| Compound | Space group | System | Method | Remark | Result |
|---|---|---|---|---|---|
| Ta | Im-3m | randomly placed interstitial B atoms, 6.0 per 100 lattice sites | PBEsol | - | root-mean-square displacement of atoms from their ideal lattice positions 0.19 angstrom; largest principal strain against the perfect crystal at equal volume (in any cell, uncertain by up to 2 points) 0.9 %; average interstitial–Ta coordination number 6 |
| RuAl | Pm-3m | randomly placed interstitial N atoms, 6.1 per 100 lattice sites | PBEsol | - | root-mean-square displacement of atoms from their ideal lattice positions 0.14 angstrom; largest principal strain against the perfect crystal at equal volume (in any cell, uncertain by up to 2 points) 1.0 %; average interstitial–Al coordination number 2; average interstitial–Ru coordination number 4 |
| cubic CoSi | P2_13, cubic | randomly distributed C interstitials, 3.1 defects per 100 lattice sites | PBEsol | the interstitials may not be on their most stable site | root-mean-square displacement of atoms from their ideal lattice positions 0.10 angstrom; largest principal strain against the perfect crystal at equal volume (in any cell, uncertain by up to 2 points) 0.7 %; average interstitial–Si coordination number 3.1; average interstitial–Co coordination number 3.1 |
| Pd2Si | P-62m | randomly placed Pd atoms on Si sites, 5.8 per 100 lattice sites, or 17% of the Si sites | PBEsol | part may come from the host's own distortion; many defects may have changed form on relaxing | root-mean-square displacement of atoms from their ideal lattice positions 0.42 angstrom; largest principal strain against the perfect crystal at equal volume (in any cell, uncertain by up to 2 points) 2.9 % |
| RhSi | Pnma | randomly placed Rh vacancies, 3.0 per 100 lattice sites, or 6% of the Rh sites | PBEsol | - | root-mean-square displacement of atoms from their ideal lattice positions 0.06 angstrom; largest principal strain against the perfect crystal at equal volume (in any cell, uncertain by up to 2 points) 1.5 % |
| cubic NiSi2 | Fm-3m, cubic | randomly distributed H interstitials, 12.1 defects per 100 lattice sites | PBEsol | many defects may have changed form on relaxing; not fully relaxed | root-mean-square displacement of atoms from their ideal lattice positions 0.27 angstrom; largest principal strain against the perfect crystal at equal volume (in any cell, uncertain by up to 2 points) 1.2 %; average interstitial–Si coordination number 7.3; average interstitial–Ni coordination number 3.5 |
| cubic Rh | Fm-3m, cubic | randomly distributed H interstitials, 2.9 defects per 100 lattice sites | PBEsol | - | root-mean-square displacement of atoms from their ideal lattice positions 0.02 angstrom; largest principal strain against the perfect crystal at equal volume (in any cell, uncertain by up to 2 points) 0.1 %; average interstitial–Rh coordination number 6 |
| cubic HfN | Fm-3m, cubic | randomly distributed substitutional Ta on Hf sites, 6% of Hf sites, equivalent to 2.9 per 100 total lattice sites | PBEsol | - | root-mean-square displacement of atoms from their ideal lattice positions 0.02 angstrom; largest principal strain against the perfect crystal at equal volume (in any cell, uncertain by up to 2 points) 0.3 % |
| orthorhombic PdSi | Pnma, orthorhombic | random vacancies on the Pd sublattice, 12% of Pd sites, equivalent to 6.2 per 100 total lattice sites | PBEsol | a cell changed shape, which a film might not allow | root-mean-square displacement of atoms from their ideal lattice positions 0.14 angstrom; largest principal strain against the perfect crystal at equal volume (in any cell, uncertain by up to 2 points) 3.3 % |
| hexagonal WC | P-6m2, hexagonal | randomly distributed substitutional Cl on C sites, 6% of C sites, equivalent to 2.9 per 100 total lattice sites | PBEsol | - | root-mean-square displacement of atoms from their ideal lattice positions 0.05 angstrom; largest principal strain against the perfect crystal at equal volume (in any cell, uncertain by up to 2 points) 0.1 % |
| hexagonal Ru | P6_3/mmc, hexagonal | randomly distributed O interstitials, 12.0 defects per 100 lattice sites | PBEsol | - | root-mean-square displacement of atoms from their ideal lattice positions 0.23 angstrom; largest principal strain against the perfect crystal at equal volume (in any cell, uncertain by up to 2 points) 2.3 %; average interstitial–Ru coordination number 4 |
| CuAl | C2/m | randomly placed Cu atoms on Al sites, 12.0 per 100 lattice sites, or 24% of the Al sites | PBEsol | a cell changed shape, which a film might not allow | root-mean-square displacement of atoms from their ideal lattice positions 0.14 angstrom; largest principal strain against the perfect crystal at equal volume (in any cell, uncertain by up to 2 points) 3.1 % |
| TiSi2 | Fddd | randomly placed Ti vacancies, 11.9 per 100 lattice sites, or 36% of the Ti sites | PBEsol | - | root-mean-square displacement of atoms from their ideal lattice positions 0.25 angstrom; largest principal strain against the perfect crystal at equal volume (in any cell, uncertain by up to 2 points) 2.1 % |
| Al3Sc | Pm-3m | randomly placed interstitial H atoms, 12.0 per 100 lattice sites, begun on the site that a learned potential chose | PBEsol | the interstitials may not be on their most stable site | root-mean-square displacement of atoms from their ideal lattice positions 0.09 angstrom; largest principal strain against the perfect crystal at equal volume (in any cell, uncertain by up to 2 points) 0.4 %; average interstitial–Al coordination number 3; average interstitial–Sc coordination number 1 |
| tetragonal W5Si3 | I4/mcm, tetragonal | random vacancies on the W sublattice, 10% of W sites, equivalent to 6.2 per 100 total lattice sites | PBEsol | - | root-mean-square displacement of atoms from their ideal lattice positions 0.11 angstrom; largest principal strain against the perfect crystal at equal volume (in any cell, uncertain by up to 2 points) 0.4 % |
| cubic CoSi2 | Fm-3m, cubic | randomly distributed substitutional B on Si sites, 4% of Si sites, equivalent to 2.9 per 100 total lattice sites | PBEsol | - | root-mean-square displacement of atoms from their ideal lattice positions 0.19 angstrom; largest principal strain against the perfect crystal at equal volume (in any cell, uncertain by up to 2 points) 0.7 % |